Calculated properties

Crystal & Symmetry & Case & Method & Remark & Result \\
\hline
TaSiC$_2$ & P3m1, trigonal & - & AM05 & doubtful & density of electronic states g(E) within roughly 0.4 eV on either side of the Fermi level 0.187 states/eV per atom \\
TaVC & P3m1 & O substituting for C, 1 in 9 & DFT (PBE) & - & density of electronic states g(E) within roughly 0.4 eV on either side of the Fermi level 0.496 states/eV per atom \\
CuPt-ordered GaAs$_{0.5}$Sb$_{0.5}$ & R3m, rhombohedral & neutral vacant arsenic site (Vac$_{\mathrm{As}}$), 28 atoms/cell & DFT (PBEsol) & - & density of electronic states g(E) within roughly 0.4 eV on either side of the Fermi level 0.235 states/eV per atom \\
CoNiSi4 & R-3m & neutral Si vacancy (10-fold site), 24-atom cell & DFT (PBEsol) & - & density of electronic states g(E) within roughly 0.4 eV on either side of the Fermi level 0.300 states/eV per atom \\
Zr$_4$WC$_5$ & R$\bar{3}$m, rhombohedral & neutral vacant carbon site (Vac$_{\mathrm{C}}$) (site 2 of 3), 30 atoms/cell & DFT (PBE) & - & density of electronic states g(E) within roughly 0.4 eV on either side of the Fermi level 0.291 states/eV per atom \\
Ta2NbW3 & Pm & - & DFT (PBE) & - & density of electronic states g(E) within roughly 0.4 eV on either side of the Fermi level 0.687 states/eV per atom; mixing energy relative to NbW and TaW in the Amm2 structure -10.24 meV/atom \\
Hf2ZrTiN4 & Pmmm & - & revTPSS & - & density of electronic states g(E) within roughly 0.4 eV on either side of the Fermi level 0.349 states/eV per atom \\
ordered Zr$_{0.5}$Ti$_{0.5}$Se$_{0.5}$Te$_{1.5}$ & Pm, monoclinic & substitutional antimony impurity at the tellurium site (Sb$_{\mathrm{Te}}$) (site 3 of 6), 16.7% Sb-doped & DFT-LDA & - & density of electronic states g(E) within roughly 0.4 eV on either side of the Fermi level 0.472 states/eV per atom \\
WSn$_3$O$_8$ & Pmmm, orthorhombic & substitutional gallium impurity at the tin site (Ga$_{\mathrm{Sn}}$) (site 1 of 3), 16.7% Ga-doped & revPBE & - & density of electronic states g(E) within roughly 0.4 eV on either side of the Fermi level 0.301 states/eV per atom \\
Ti2CN & R-3m & neutral N-on-C antisite, 32-atom cell & DFT-LDA & - & density of electronic states g(E) within roughly 0.4 eV on either side of the Fermi level 0.326 states/eV per atom \\
Hf$_5$VC$_2$N$_4$ & Cm, monoclinic & - & DFT (PBEsol) & - & density of electronic states g(E) within roughly 0.4 eV on either side of the Fermi level 0.315 states/eV per atom; spin polarization near E$_F$ 7.76 %; maximum atom-resolved spin moment 0.771 Bohr magnetons \\
rock-salt LaSe & Fm-3m & - & rev-vdW-DF2 & - & density of electronic states g(E) within roughly 0.4 eV on either side of the Fermi level 0.500 states/eV per atom \\